DFT results

[PBE0-D3(BJ)//ωB97X-D3(BJ)] the gas-phase ion-pair formation e⁻ + MoO2Cl2(NMe3) → MoO2Cl(NMe3)⁺ + Cl⁻ + e⁻ (remark: not checked against measurements): thermochemical threshold energy at 0 K = 6.75 eV
[DFT (PBEsol)] polar orthorhombic (Pca21) Hf0.5Zr0.5O2 with Ba on 6.25% of the cation sites and compensating vacancies on 3.12% of the O sites, (111) film at -2% biaxial strain, one quasi-random Hf15Zr15Ba2O62 cell (remark: not checked against measurements): mean static permittivity (at fixed strain) = 25.6, static permittivity normal to the film (at fixed strain) = 29.2, mean optical permittivity = 5.27, static permittivity along the long axis a (at fixed strain) = 21.8, static permittivity along b (at fixed strain) = 23.9, static permittivity along the polar axis c (at fixed strain) = 31.1
[r²SCAN on HSE06 geometries] cubic diamond (carbon), monovacancy, charge +1, spin 1/2, about C2v symmetry, nucleus: C with 4 C at 1.54 to 1.56 Å, 2.42 Å from the atom with the most spin, mean of 4 alike (remark: in a test radical the isotropic part was over 25% off the all-electron value): isotropic ¹³C hyperfine coupling a = 28.1 MHz, axial ¹³C hyperfine coupling b (A∥ = a + 2b) = 3.94 MHz
[LAK on r²SCAN geometries] boron-doped Si3Ge (P-4m2) containing 7.5×10²⁰ cm⁻³ of substitutional B_Ge (6.25% of that sublattice), ordered alloy, neutral dopants in a periodic supercell, undoped r2SCAN lattice parameters, without SOC (remark: not checked against measurements): Fermi level below the valence band edge = 0.271 eV, Fermi level below the conduction band edge = 1.209 eV
[PBE0-D3(BJ)//ωB97X-D3(BJ)] gas-phase ion-pair formation e⁻ + MoPhCl5 → MoPhCl4⁺ (rearranged) + Cl⁻ + e⁻ (remark: not checked against measurements): thermochemical threshold energy at 0 K = 5.28 eV
[RPBE] Al_ML/Cu(111) (pseudomorphic) (remark: the added element's arrangement is assumed): work function = 3.93 eV
[RPBE] the Σ31 (651)[-111] symmetric tilt grain boundary in fcc Rh (remark: the same calculation in r2SCAN missed its lab check): grain boundary energy = 1.284 J/m²
[LAK] interstitial O in a stack of orthorhombic Hf0.5Zr0.5O2 between TiN(111) electrodes with 5.6 more O per nm², 2.6 Å into the electrode, measured from interface 1, 6.3×10¹³/cm² (remark: one site in one model; not checked against measurements): formation energy at the electrode's Fermi level (against O2 molecules) = 1.47 eV
[HSE06 on r²SCAN geometries] amorphous In-Ga-Zn oxide (In:Ga:Zn = 3:1:1), In atom (neighbours O at 2.05, 2.12, 2.18 and 2.19 Å; H at 1.72 Å; nearest metal In at 3.02 Å; 1.72 Å from the defect) at an O vacancy holding one H (charge 0; as H on metal; the missing O was bonded to 3 In and 1 Ga; nearest metals Ga at 1.6 Å, In at 2.3 Å, In at 2.5 Å, In at 3.6 Å and Ga at 3.8 Å) (remark: not checked against measurements; a learned potential made the glass; it may ionize in a larger cell; this method's Ga and In couplings were 30 to 70% too small in two measured radicals; the isotropic part lacks core polarization; this form is never the stable one in HSE06): isotropic ¹¹⁵In hyperfine coupling = -122 MHz, principal ¹¹⁵In hyperfine value (smallest in size) = -107 MHz, principal ¹¹⁵In hyperfine value (middle in size) = -126 MHz, principal ¹¹⁵In hyperfine value (largest in size) = -132 MHz
[r2SCAN meta-GGA] amorphous 2:1:3 indium-gallium-zinc oxide, In atom (bonded to 5 O; 3.05 Å from the defect) at an O vacancy (charge +2; the missing O was bonded to 1 In, 1 Ga and 2 Zn; nearest metals Zn at 2.1 Å, Zn at 2.2 Å, In at 2.4 Å, Ga at 2.5 Å and In at 3.0 Å) (remark: not checked against measurements; a learned potential made the glass; without the cell's charged background, about 0.2 eV higher per unit of positive charge; with the core hole its sign may differ): initial-state In 1s binding-energy shift (relative to its element's mean in the defect-free film) = -0.17 eV, initial-state In 1s binding-energy shift (relative to the same atom without the defect) = 0.06 eV
[scalar-relativistic Hartree-Fock] isolated Si⁰–As⁰ atom pair, lowest state found, referenced to the free atoms (remark: not checked against measurements): interaction energy (0.5 Å apart) = 934.3 eV, interaction energy (0.6 Å apart) = 535.9 eV, interaction energy (0.7 Å apart) = 306.7 eV, interaction energy (0.8 Å apart) = 184.5 eV, interaction energy (0.9 Å apart) = 117.1 eV, interaction energy (1 Å apart) = 77.40 eV
[DFT (PBEsol)] amorphous SiO2 surface with 4.1 OH groups per nm², band of the O-H stretch of weakly hydrogen-bonded OH bonded to Si (one mode per cell) at the reacting site after the step O-H* + SiH2I2 → O-SiH2I* + HI, 1.5 nm² per periodic cell (remark: not checked against measurements; one small patch, and a learned potential made the glass; the product may have lower forms; rough, from few k-points): infrared intensity (per cell, summed over both in-plane directions) = 1600 km/mol
[transition-state theory on ωB97M-V//PBE0-D3(BJ)] gas-phase reaction BiH3 + H2O → BiH2(OH) + H2 (remark: not checked against measurements; the barrier from the reactants' complex may be much higher): log10 of the rate per molecule in s⁻¹ under 100 Pa of the co-reactant (200 °C) = -14.1, log10 of the rate per molecule in s⁻¹ under 100 Pa of the co-reactant (300 °C) = -11.0, log10 of the rate per molecule in s⁻¹ under 100 Pa of the co-reactant (400 °C) = -8.8
[PBEsol on r²SCAN geometries] an extra Mg atom in amorphous Ta4N5, relaxed from the largest voids, mean over sites (remark: not checked against measurements; a learned potential made the glass; the glass settled further at some sites): solution energy (against bulk Mg) = -0.56 eV
[LAK] tetragonal Al1 Ni4 Zr5 (P4/m), relaxed using the r2SCAN functional: ballistic conductance per area (across the (001) plane) = 0.460 ×10¹⁵ S/m², ballistic conductance per area (across the (100) plane) = 0.290 ×10¹⁵ S/m², ballistic conductance per area (across the (110) plane) = 0.295 ×10¹⁵ S/m², ballistic conductance per area (across the (101) plane) = 0.440 ×10¹⁵ S/m², ballistic conductance per area (across the (111) plane) = 0.424 ×10¹⁵ S/m²
[transition-state theory on optB88-vdW//r²SCAN+rVV10] amorphous HfO2 with 6.7 OH per nm², carrying the product of O-H* + RuO4 → O-RuO3(OH)*, reaction RuO3(OH)* + H2 → (RuO3(OH)·H2)* (with its H-H bond parted), 1.19 nm² cell, gas at 10 Pa (remark: not checked against measurements; one patch of a glass that a learned potential made): Arrhenius activation energy of the reaction from the adsorbed state (250 °C) = 0.24 eV, log10 of the rate constant of the reaction from the adsorbed state in s⁻¹ (250 °C) = 8.5, log10 of the reverse rate constant in s⁻¹ (250 °C) = -14.6, log10 of the reaction probability per collision (250 °C) = -3.6
[r²SCAN+rVV10] polar orthorhombic (Pca21) ZrO2 with Cd on 3.12% of the cation sites and compensating vacancies on 1.56% of the O sites, stress-free, one quasi-random Zr31CdO63 cell, single domain, axis 1 the long one and 3 along the polarization as counted from fluorite (remark: not checked against measurements): piezoelectric constant e33 = -1.46 C/m², piezoelectric constant e31 = -1.40 C/m², piezoelectric constant e32 = -1.84 C/m², piezoelectric constant e15 = -0.19 C/m², piezoelectric constant e24 = 0.68 C/m²
[transition-state theory on r²SCAN+rVV10] F-terminated Si(110) (one F per surface Si atom), etch step (*Si)(*SiF)2SiF + MeOH(g) → (*Si)(*SiF)2Si(OCH3) + HF(g) (MeOH replacing F), A_cell = 1.25 nm² (remark: this method missed its lab check on barriers): log10 of the rate of crossing the barrier in s⁻¹ (from the gas at 1 Torr, per free site, 25 °C) = -9.9, log10 of the rate of crossing the barrier in s⁻¹ (from the gas at 1 Torr, per free site, 250 °C) = -5.2, log10 of the rate of crossing the barrier in s⁻¹ (from the gas at 1 Torr, per free site, 600 °C) = -2.5, log10 of the rate constant of crossing the barrier in s⁻¹ (from the adsorbed state, 25 °C) = -7.2, log10 of the rate constant of crossing the barrier in s⁻¹ (from the adsorbed state, 250 °C) = 1.1, log10 of the rate constant of crossing the barrier in s⁻¹ (from the adsorbed state, 600 °C) = 5.5
[ωB97M-V//ωB97X-D3(BJ)] gaseous NiCl2(SMe2)⁺, cation of: dichloro(dimethyl sulfide)nickel (remark: a ground state's spin is unsure; spin-contaminated): ground-state spin multiplicity = 2
[LAK ΔSCF on r²SCAN geometries] (010)-oriented monoclinic HfO2 between two (001)-oriented TiN electrodes, Ti atom (bonded to 1 C at 2.03 Å and 5 N at 2.06 to 2.25 Å; bonded to the added C; in the electrode's outer plane) at C on O's site (2.2 Å into the monoclinic HfO2(010) from the electrode's outer plane) in a stack (remark: atoms' shifts narrowly missed their lab check; one small model of the interface; the stack has a lower, rebuilt form; includes a wider rearrangement of the stack): core-level Ti 2p binding-energy shift (relative to the same atom without the defect) = 0.25 eV
[LAK] RuSb (Pnma), r2SCAN structure, axes b < a < c: ballistic conductance per area (across the (001) plane) = 0.537 ×10¹⁵ S/m², ballistic conductance per area (across the (100) plane) = 0.530 ×10¹⁵ S/m², ballistic conductance per area (across the (010) plane) = 0.679 ×10¹⁵ S/m², ballistic conductance per area (across the (110) plane) = 0.672 ×10¹⁵ S/m², ballistic conductance per area (across the (101) plane) = 0.505 ×10¹⁵ S/m², ballistic conductance per area (across the (011) plane) = 0.688 ×10¹⁵ S/m²
[ωB97X-D3(BJ)] gaseous Mo(CO)(PH3)⁺, sextet, cation of: carbonyl(phosphine)molybdenum: Hirshfeld charge on the Mo atom = 0.48 e, Hirshfeld charge on the carbonyl ligand = 0.17 e, Hirshfeld charge on the phosphine ligand = 0.35 e, Hirshfeld spin population on the Mo atom = 4.62, Hirshfeld spin population on the carbonyl ligand = 0.24, Hirshfeld spin population on the phosphine ligand = 0.15
[r²SCAN-D4//ωB97X-D3(BJ)] TaCl4⁺ + SiCl3⁻ channel in the electron-impact ion-pair dissociation of gas-phase Ta(SiCl3)Cl4 (remark: not checked against measurements): thermochemical threshold energy at 0 K = 6.19 eV
[DFT (PBEsol)] MgAu2Ga (P63/mmc) (remark: not checked against measurements): Fermi surface area summed over both spins = 22.2 Å⁻², mean Fermi velocity = 11.7 ×10⁵ m/s, density of states at the Fermi level = 0.224 states/(eV atom)
[a mean-field microkinetic model on optB88-vdW//rev-vdW-DF2 (worse than guessing on published processes)] thermal ALD, film: WSi2, starting surface: tetragonal WSi2(112), Si-terminated, pulse sequence: WBr5, SiHCl3, H2, doses: 10 Pa for 2 s then 100 Pa for 10 s then 100 Pa for 10 s, with 5 s purges (remark: this model missed its lab check; growth from the precursor alone may be false; some by-products' volatility is assumed; saturation is unsure, as dense layers rebuild the surface; no growth of WSi2; that may be false, as this functional puts deposition too far uphill; the outcome rests on a by-product's vapour pressure, which is very unsure): net Si growth per cycle (200 °C) = 0.00 atoms/nm², net W growth per cycle (200 °C) = 0.00 atoms/nm²
[RPBE] cubic titanium nitride (Fm-3m), under uniaxial tension along [210], all other stress components relaxed: true tensile stress (at 1% tensile strain) = 4.38 GPa, true tensile stress (at 2.5% tensile strain) = 10.2 GPa, true tensile stress (at 5% tensile strain) = 18.3 GPa, true tensile stress (at 7.5% tensile strain) = 24.6 GPa, true tensile stress (at 10% tensile strain) = 28.8 GPa
[r2SCAN meta-GGA] corundum (alumina), oxygen vacancy, charge state -2 (remark: leaves out electrons in basins with no nucleus): Bader charge of O (one atom 2.8 Å from the defect's centre) = -1.68 e, Bader charge of O (mean over 3 atoms 2.9 Å from the defect's centre) = -1.68 e, Bader charge of O (one atom 3.0 Å from the defect's centre) = -1.70 e, Bader charge of O (one atom 3.1 Å from the defect's centre) = -1.70 e, Bader charge of O (one atom 3.9 Å from the defect's centre) = -1.65 e, Bader charge of Al (one atom 4.4 Å from the defect's centre) = 2.50 e
[ωB97M-V//ωB97X-D3(BJ)] gas-phase cleavage of the parent ion BrF3⁺ into the fragment ion BrF2⁺ and atomic F (remark: not checked against measurements): dissociation energy at 0 K = 0.83 eV
[ωB97M-V//ωB97X-D3(BJ)] gaseous TaO2Br, name: bromodioxotantalum (remark: not checked against measurements): vertical ionization energy = 10.75 eV, adiabatic ionization energy = 10.43 eV, vertical electron affinity = 2.63 eV, adiabatic electron affinity = 2.79 eV, anion vertical detachment energy = 3.00 eV
[optB88-vdW//rev-vdW-DF2] CH3CH2CH2 adsorbed on Si/Ti-terminated Ti5Si3(0001) (remark: the same calculation in rev-vdW-DF2 missed its lab check; the program warned about an electronic state): formation energy (against CH4(g) and H2(g)) = 0.35 eV
[ωB97M-V/C-PCM//B3LYP-D4] Si–Si bond-breaking reaction between HCl and the silicon model molecule SiH3-SiH3 in H2O solution, 3 more waters included explicitly, 1 mol dm⁻³ etchant with its components already associated, proceeds directly with no adduct (remark: this method missed its lab check; a structure keeps a stray imaginary mode): Gibbs energy of the product complex relative to the separated reactants (25 °C) = -46.8 kJ/mol
[ωB97M-V/SMD//B3LYP-D4 with 12 explicit outer waters plus a DLPNO-CCSD(T) correction found without them] the aqueous equilibrium [Zn(H2O)6]²⁺ + C7H5N2⁻ ⇌ [Zn(C7H6N2)(OH)(H2O)2]⁺ + 3 H2O, ligand, in any protonation state: benzimidazole (remark: the same calculation in ωB97M-V/SMD missed its lab check; the method's mean absolute error on like measurements is 2.3 log units): log10 of the binding constant at 25 °C = 11.9